First-principles data

formula  case  theory  remark  result
gas-phase reaction Si(nPr)Cl3 → SiHCl3 + propene  -  ωB97M(2)//PBE0-D3(BJ)  not checked against measurements  298 K reaction enthalpy 139.5 kJ mol⁻¹
silylation channel of the gas-phase MoO2Cl2 + SiH2Cl2 reaction leading to MoO2(SiHCl2)Cl + HCl  -  ωB97M-V//ωB97X-D3(BJ)  not checked against measurements; a species has a lower, rearranged form  ΔHr(T = 298 K) 110.7 kJ mol⁻¹; free enthalpy of reaction ΔrG at 100 °C and 1 bar 115.2 kJ mol⁻¹; free enthalpy of reaction ΔrG at 200 °C and 1 bar 117.3 kJ mol⁻¹; free enthalpy of reaction ΔrG at 300 °C and 1 bar 119.4 kJ mol⁻¹; free enthalpy of reaction ΔrG at 400 °C and 1 bar 121.6 kJ mol⁻¹
SiH4 oxidative addition at the rhodium center of Rh(acac)(CO) yielding RhH(SiH3)(acac)(CO) in the gas phase  acac: acetylacetonate  ωB97M-V//ωB97X-D3(BJ)  this method missed its lab check on transition metals' reaction enthalpies; the bond is only partly broken in the product  ΔHr(T = 298 K) -156.5 kJ mol⁻¹; free enthalpy of reaction ΔrG at 100 °C and 1 bar -103.3 kJ mol⁻¹; free enthalpy of reaction ΔrG at 200 °C and 1 bar -88.6 kJ mol⁻¹; free enthalpy of reaction ΔrG at 300 °C and 1 bar -74.1 kJ mol⁻¹; free enthalpy of reaction ΔrG at 400 °C and 1 bar -59.7 kJ mol⁻¹
gas-phase reaction TiCp(OMe)3 + H2O → TiCp(OH)(OMe)2 + MeOH  -  ωB97M-V//PBE0-D3(BJ)  not checked against measurements  298 K reaction enthalpy 9.2 kJ mol⁻¹; free energy change ΔG for the reaction at 298 K, 1 bar 7 kJ mol⁻¹; free energy change ΔG for the reaction at 500 K, 1 bar 4 kJ mol⁻¹; free energy change ΔG for the reaction at 700 K, 1 bar 0.0 kJ mol⁻¹
gas-phase ligand-exchange reaction SiBr4 + AlCl3 → SiBr3Cl + AlBrCl2  -  PW6B95-D3(BJ)//ωB97X-D3(BJ)  not checked against measurements  ΔHr(T = 298 K) -3.9 kJ mol⁻¹
gas-phase conversion of SiCl(CH3)3 to Si(CH3)3(NHNH2) via protonolysis by N2H4 with release of HCl  -  CCSD(T)//ωB97X-D3(BJ)  -  ΔHr(T = 298 K) 50.6 kJ mol⁻¹
silylation channel of the gas-phase IrCl3 + SiH4 reaction leading to Ir(SiH3)Cl2 + HCl  -  PW6B95-D3(BJ)//ωB97X-D3(BJ)  not checked against measurements; strong spin-orbit coupling is left out  ΔHr(T = 298 K) -86.5 kJ mol⁻¹
the gas-phase reaction Ir(allyl)(C2H4)2 + H2 → IrH(C2H4)2 + propene  -  PBE0-D3(BJ)  not checked against measurements  298 K reaction enthalpy 77.0 kJ mol⁻¹; ΔS(298 K, 1 bar) for the reaction 83 J/(mol K)
gas-phase reaction SbH2(NiPr2) → SbH3 + iPrN=CMe2  -  CCSD(T)//PBE0-D3(BJ)  not checked against measurements  298 K reaction enthalpy 43.1 kJ mol⁻¹
the gas-phase reaction Zn(NEt2)2 + NH3 → Zn(NH2)(NEt2) + HNEt2  -  PBE0-D3(BJ)  not checked against measurements  298 K reaction enthalpy 3.8 kJ mol⁻¹; ΔS(298 K, 1 bar) for the reaction 43 J/(mol K)
gas-phase reaction Ru(dmpd)2 → Ru(CH3C(CH2)CHC(CH2)CH2)(dmpd) + H  dmpd: 2,4-dimethylpentadienyl  r2SCAN-D4//PBE0-D3(BJ)  not checked against measurements  ΔHr(T = 298 K) 364.6 kJ mol⁻¹
the gas-phase reaction WOBr → WBr + O  -  ωB97M(2)//PBE0-D3(BJ)  not checked against measurements  ΔHr(T = 298 K) 747.3 kJ mol⁻¹
homogeneous gas reaction in which Mo(CO)5 oxidatively adds SiH2Cl2 to afford MoH(SiHCl2)(CO)5  -  ωB97M-V//ωB97X-D3(BJ)  this method missed its lab check on transition metals' reaction enthalpies; the bond is only partly broken in the product  ΔHr(T = 298 K) -85.4 kJ mol⁻¹; free enthalpy of reaction ΔrG at 100 °C and 1 bar -22.6 kJ mol⁻¹; free enthalpy of reaction ΔrG at 200 °C and 1 bar -4.7 kJ mol⁻¹; free enthalpy of reaction ΔrG at 300 °C and 1 bar 13.1 kJ mol⁻¹; free enthalpy of reaction ΔrG at 400 °C and 1 bar 30.9 kJ mol⁻¹
silylation channel of the gas-phase RhCl3 + SiH4 reaction leading to Rh(SiH3)Cl2 + HCl  -  PBE0-D3(BJ)//ωB97X-D3(BJ)  not checked against measurements; a ground state's spin is unsure  ΔHr(T = 298 K) -100.0 kJ mol⁻¹
gas-phase reaction SbI3 + NH3 → SbI2(NH2) + HI  -  ωB97M-V//PBE0-D3(BJ)  not checked against measurements  298 K reaction enthalpy 84.9 kJ mol⁻¹; free energy change ΔG for the reaction at 298 K, 1 bar 80 kJ mol⁻¹; free energy change ΔG for the reaction at 500 K, 1 bar 74 kJ mol⁻¹; free energy change ΔG for the reaction at 700 K, 1 bar 68 kJ mol⁻¹
gas-phase reaction H2 → 2 H  -  r2SCAN+rVV10//PBE0-D3(BJ)  not checked against measurements  ΔHr(T = 298 K) 427.9 kJ mol⁻¹